Simulation summary

Crystal & Case & Theory & Remark & Result \\
\hline
Pca2₁ Hf0.5Zr0.5O2 with 6.25% Ta on cation sites and 3.12% N on anion sites & stress-free boundary conditions, one quasirandom Hf15Zr15Ta2O62N2 simulation cell, whole-cell polarization switching that swaps polar and spacer layers & GGA-PBEsol & not checked against measurements; another path to the same state is lower & switching barrier Eb 94.9 meV per formula unit \\
InEt3 adsorbed on hydroxylated wurtzite ZnO(10-10), with 3.0 terminal OH, 3.0 bridging OH and 3.0 H2O per nm² & adsorbed as the whole molecule, 0.75 per square nanometre & HSE06-D3//r2SCAN+rVV10 & not checked against measurements & E_ads (negative for stable adsorption) -1.20 eV \\
adsorbate-free CoSi2(111) cut to expose an intact Si-Co-Si sandwich layer & surface Co atom (bonded to 7 Si, and to O of the adsorbate; 0.7 Å below the adsorbate-free surface's top heavy atom) beside intact adsorbed HCHO, 0.91 nm⁻² coverage & r2SCAN+rVV10 & - & shortest Co–Si bond length 2.26 Å; maximum bond distance r_max(Co–Si) 2.39 Å; surface–adsorbate Co–O bond length 2.02 Å \\
ferroelectric o-phase (Pca21) Hf0.5Zr0.5O2 (001) layer between two grounded Mo (110) contacts & 8 cation monolayers of ordered alloy, misfit taken up by straining the bcc Mo, abrupt interfaces, no domain walls, 1/2 ML of O added at the top interface (ML = one per outermost cation), upward polarization referred to cubic fluorite & RPBE on r2SCAN+rVV10 geometries & the same calculation in HSE06 missed its lab check & electron barrier height for polarization directed away from the interface 1.41 eV; conduction-band offset from the electrode Fermi level (P toward the interface) 1.33 eV; Schottky barrier for holes ΦBp (P away from the contact) 2.75 eV; p-type SBH (polarization into the interface) 2.83 eV \\
clean (100)-oriented TiN surface & MoO2Br2 adsorbed on a full inhibitor layer of aniline (bound by aniline → C6H6N* + ½ H2; 4.5 per nm²), cell footprint 1.78 nm² & r2SCAN+rVV10 & it binds more strongly between the inhibitors; its electronic state is in doubt & d(O_mol···H_inh), shortest 2.46 Å; height of the precursor Mo atom above the topmost heavy atom of the undisturbed layer 3.1 Å; q_Bader of the adsorbed molecule -0.29 e \\
HfO2 in the polar orthorhombic Pca2_1 phase & coherently strained (101) film, -3% biaxial, single ferroelectric domain, 1-axis long, 3-axis parallel to the fluorite-referenced polarization & r2SCAN+rVV10 & not checked against measurements & effective piezoelectric coefficient d33,f of a clamped film along the film normal -6.09 pm/V \\
gas-phase dissociative electron attachment e⁻ + Co(C2Me2)(CO)(NO) → Co(C2Me2)(NO)⁻ + CO & C2Me2: 2-butyne & B2GP-PLYP-D3(BJ)//ωB97X-D3(BJ) & not checked against measurements & 0 K thermochemical threshold energy 0.78 eV \\
clean Si(001)-2×1 & reaction GeH4(g) → GeH3* + H* (dissociative adsorption; GeH3 goes to the Ga atom and H to the Si atom) at the two atoms of one dimer (bare Si and bare Ga), 2.36 nm² cell & r2SCAN+rVV10 & this method missed its lab check on barriers & ΔE‡ (from the adsorbed state) 0.57 eV; transition-state energy relative to the separated reactants 0.17 eV; energy barrier of the reverse step 1.79 eV; energetic span δE, max(Ej − Ei) with state j after state i 0.57 eV \\